Computed values

scalar-relativistic PBE0 predicts that a pair of neutral Cu and Os atoms in vacuum (pair energy minus the sum of the isolated-atom energies, lowest state found) (remark: not checked against measurements; lacks spin-orbit coupling, which matters here) has a V(r = 1.6 Å) of 8.044 eV, a V(r = 1.8 Å) of 1.930 eV, a V(r = 2 Å) of -0.625 eV and a V(r = 2.2 Å) of -1.485 eV.

scalar-relativistic ωB97M-V gives an isolated pair of neutral Cr and Xe atoms (lowest electronic state found, relative to the separate atoms) (remark: not checked against measurements) a V(r = 0.7 Å) of 654.2 eV, a V(r = 0.8 Å) of 412.1 eV, a V(r = 0.9 Å) of 270.1 eV, a V(r = 1 Å) of 178.5 eV, a V(r = 1.1 Å) of 117.9 eV and a V(r = 1.2 Å) of 79.96 eV.

scalar-relativistic LDA gives a pair of neutral Ne and Rh atoms in vacuum (pair energy minus the sum of the isolated-atom energies, lowest state found) (remark: not checked against measurements) a V(r = 1.8 Å) of 1.064 eV, a V(r = 2 Å) of 0.258 eV, a V(r = 2.2 Å) of 0.029 eV, a V(r = 2.4 Å) of -0.056 eV, a V(r = 2.6 Å) of -0.024 eV and a V(r = 2.8 Å) of -0.072 eV.

scalar-relativistic ωB97M-V gives a pair of neutral Al and Rh atoms in vacuum (pair energy minus the sum of the isolated-atom energies, lowest state found) (remark: not checked against measurements) a V(r = 1.8 Å) of -1.830 eV and a V(r = 2 Å) of -2.988 eV.

scalar-relativistic LDA gives an isolated pair of neutral Ti and In atoms (lowest electronic state found, relative to the separate atoms) (remark: not checked against measurements) a V(r = 2 Å) of 0.767 eV, a V(r = 2.2 Å) of -1.122 eV and a V(r = 2.4 Å) of -1.915 eV.

scalar-relativistic MP2 gives a pair of neutral Ca and Ta atoms in vacuum (pair energy minus the sum of the isolated-atom energies, lowest state found) (remark: not checked against measurements; lacks spin-orbit coupling, which matters here; less sure, as one determinant describes the pair poorly) a V(r = 2.2 Å) of 1.242 eV.

scalar-relativistic MP2 gives a pair of neutral Be and Hg atoms in vacuum (pair energy minus the sum of the isolated-atom energies, lowest state found) (remark: not checked against measurements) a V(r = 1.8 Å) of 2.105 eV, a V(r = 2 Å) of 0.915 eV, a V(r = 2.2 Å) of 0.372 eV, a V(r = 2.4 Å) of 0.132 eV and a V(r = 2.6 Å) of 0.027 eV.

scalar-relativistic CCSD(T) predicts that a pair of neutral O and Ta atoms in vacuum (pair energy minus the sum of the isolated-atom energies, lowest state found) (remark: not checked against measurements; lacks spin-orbit coupling, which matters here) has a V(r = 1.4 Å) of -4.125 eV and a V(r = 1.5 Å) of -6.725 eV.

scalar-relativistic LDA predicts that an isolated pair of neutral Zn and Lu atoms (lowest electronic state found, relative to the separate atoms) (remark: not checked against measurements) has a V(r = 1.4 Å) of 25.56 eV, a V(r = 1.5 Å) of 16.93 eV, a V(r = 1.6 Å) of 11.34 eV, a V(r = 1.8 Å) of 5.156 eV, a V(r = 2 Å) of 2.233 eV and a V(r = 2.2 Å) of 0.563 eV.

scalar-relativistic PBE0 predicts that a pair of neutral Se and Pb atoms in vacuum (pair energy minus the sum of the isolated-atom energies, lowest state found) (remark: not checked against measurements) has a V(r = 0.8 Å) of 628.2 eV, a V(r = 0.9 Å) of 386.0 eV and a V(r = 1 Å) of 240.0 eV.

scalar-relativistic r2SCAN predicts that a pair of neutral Sc and Pb atoms in vacuum (pair energy minus the sum of the isolated-atom energies, lowest state found) (remark: not checked against measurements) has a V(r = 0.3 Å) of 9727.0 eV, a V(r = 0.35 Å) of 6532.5 eV, a V(r = 0.4 Å) of 4494.0 eV, a V(r = 0.45 Å) of 3182.1 eV, a V(r = 0.5 Å) of 2322.1 eV and a V(r = 0.6 Å) of 1311.3 eV.

scalar-relativistic MP2 predicts that an isolated pair of neutral C and Fe atoms (lowest electronic state found, relative to the separate atoms) (remark: not checked against measurements) has a V(r = 0.35 Å) of 896.8 eV, a V(r = 0.4 Å) of 641.9 eV, a V(r = 0.45 Å) of 467.3 eV, a V(r = 0.5 Å) of 340.2 eV, a V(r = 0.6 Å) of 178.6 eV and a V(r = 0.7 Å) of 91.99 eV.